Calculated properties

crystal, system, functional, remark, energy relative to the polar Pca21 phase [meV per formula unit]
"Sc-doped m-Hf0.5Zr0.5O2 (P21/c), 18.8 cat% Sc, with 4.69% compensating O vacancies", "stress-free, one quasi-random Hf13Zr13Sc6O61 cell", r2SCAN+rVV10, not checked against measurements; the polar phase is strongly distorted; a more distorted form of the stress-free polar phase is lower, -35.7
tetragonal (P42/nmc) ZrO2 co-doped with 3.12 at.% Sc and 3.12 at.% Nb (cation basis), "stress-free, one quasi-random Zr30ScNbO64 cell", DFT (LDA), the same calculation in r2SCAN+rVV10 missed its lab check, 11.4
"Cd-doped m-Hf0.5Zr0.5O2 (P21/c), 3.12 cat% Cd, with 1.56% compensating O vacancies", "stress-free, one quasi-random Zr16Hf15CdO63 cell", DFT (LDA), not checked against measurements, -40.9
tetragonal (P42/nmc) ZrO2 co-doped with 12.5 at.% Ga and 12.5 at.% Ta (cation basis), "stress-free, one quasi-random Zr24Ga4Ta4O64 cell", DFT-PBEsol, the same calculation in r2SCAN+rVV10 missed its lab check, -16.7
tetragonal (P42/nmc) HfO2 co-doped with 12.5 at.% Ga and 12.5 at.% Ta (cation basis), "stress-free, one quasi-random Hf24Ga4Ta4O64 cell", DFT-r2SCAN, "the same calculation in r2SCAN+rVV10 missed its lab check; the tetragonal cell is distorted, and is tetragonal only on average", -4.1
6.25 cat.% Y-doped monoclinic (P21/c) ZrO2 with charge-compensating vacancies on 1.56% of the oxygen sites and the dopants filling consecutive cation planes perpendicular to the c axis of the polar phase, "stress-free, Zr30Y2O63 cell", DFT-PBEsol, not checked against measurements, -44.5
sub-stoichiometric tetragonal Hf0.75Zr0.25O2 (P42/nmc) with 1.56% uncompensated vacancies on O sites, "stress-free, one quasi-random Hf24Zr8O63 cell", DFT-r2SCAN, the same calculation in r2SCAN+rVV10 missed its lab check, 66.3
"HfO2 in the centrosymmetric orthorhombic Pbcn structure with gadolinium and scandium substituting for 3.12% and 3.12% of the cations, respectively, and charge-balancing vacancies at 1.56% of the oxygen positions", "stress-free, one quasi-random Hf30GdScO63 cell", DFT-PBEsol, not checked against measurements, 79.6
tetragonal (P42/nmc) ZrO2 with Ce on 18.8% of the cation sites, "stress-free, one quasi-random Zr26Ce6O64 cell", DFT-r2SCAN, the same calculation in r2SCAN+rVV10 missed its lab check, -1.2
"monoclinic (P21/c) ZrO2 with Ge on 12.5% of the cation sites, with the dopants filling adjacent cation planes in turn, normal to the polar phase's a axis", "stress-free, Zr28Ge4O64 cell", r2SCAN+rVV10, not checked against measurements, -16.8
Si-doped tetragonal HfO2 (P42/nmc) with 9.38% of the cation sites substituted, "stress-free, one quasi-random Hf29Si3O64 cell", DFT (LDA), "the same calculation in r2SCAN+rVV10 missed its lab check; the polar phase is strongly distorted; the tetragonal cell is distorted, and is tetragonal only on average", -38.3
Ti-doped tetragonal ZrO2 (P42/nmc) with 18.8% of the cation sites substituted, "stress-free, one quasi-random Zr26Ti6O64 cell", HSE06 on r2SCAN+rVV10 geometries, "the same calculation in r2SCAN+rVV10 missed its lab check; the tetragonal cell is distorted, and is tetragonal only on average", -6.1
"In-doped m-ZrO2 (P21/c), 6.25 cat% In, with 1.56% compensating O vacancies", "stress-free, one quasi-random Zr30In2O63 cell", DFT-r2SCAN, not checked against measurements, -47.9
non-polar orthorhombic (Pbcn) Hf0.5Zr0.5O2 with Be on 3.12% of the cation sites and compensating vacancies on 1.56% of the O sites, "stress-free, one quasi-random Zr16Hf15BeO63 cell", DFT-PBEsol, not checked against measurements, 85.1
antipolar o-Hf0.5Zr0.5O2 (Pbca) containing 6.25% Y and 3.12% Ge on a cation basis plus compensating V_O on 1.56% of the O sublattice, "stress-free, one quasi-random Zr15Hf14Y2GeO63 cell", HSE06 on r2SCAN+rVV10 geometries, not checked against measurements, -1.5
"ZrO2:La,Ta (6.25 and 6.25 cat%, respectively) in the monoclinic P21/c phase", "stress-free, one quasi-random Zr28La2Ta2O64 cell", DFT-r2SCAN, not checked against measurements, -32.0
monoclinic P21/c phase of ZrO2 with 3.12 cat.% Si and an uncompensated O-vacancy site fraction of 1.56%, "stress-free, one quasi-random Zr31SiO63 cell", DFT-r2SCAN, not checked against measurements, -32.3
"vacancy-compensated Gd-doped HfO2 in the antipolar Pbca structure, 12.5% Gd on cation sites, 3.12% V_O on O sites", "stress-free, one quasi-random Hf28Gd4O62 cell", DFT (LDA), not checked against measurements, -2.3
monoclinic Hf0.5Zr0.5O2 (P21/c) alloyed with Sn at 12.5% of the metal sites, "stress-free, one quasi-random Hf14Zr14Sn4O64 cell", r2SCAN+rVV10, not checked against measurements, -28.6
"Mn-doped m-ZrO2 (P21/c), 6.25 cat% Mn, with 3.12% compensating O vacancies", "stress-free, one quasi-random Zr30Mn2O62 cell", DFT (LDA), not checked against measurements, -38.8
"Sr-doped m-HfO2 (P21/c), 3.12 cat% Sr, with 1.56% compensating O vacancies", "stress-free, one quasi-random Hf31SrO63 cell", DFT-PBEsol, not checked against measurements, -47.4
tetragonal (P42/nmc) Hf0.5Zr0.5O2 co-doped with 6.25 at.% In and 6.25 at.% Ta (cation basis), "stress-free, one quasi-random Hf14Zr14In2Ta2O64 cell", HSE06 on r2SCAN+rVV10 geometries, the same calculation in r2SCAN+rVV10 missed its lab check, 51.1
antipolar orthorhombic HfO2 (Pbca) with 12.5% of the cations replaced by Ta and 6.25% of the anions by N, "stress-free, one quasi-random Hf28Ta4O60N4 cell", HSE06 on r2SCAN+rVV10 geometries, not checked against measurements, -6.3
monoclinic (P21/c) HfO2 with La on 6.25% of the cation sites and Ta on 6.25% of the cation sites, "stress-free, one quasi-random Hf28La2Ta2O64 cell", DFT-r2SCAN, not checked against measurements, -41.0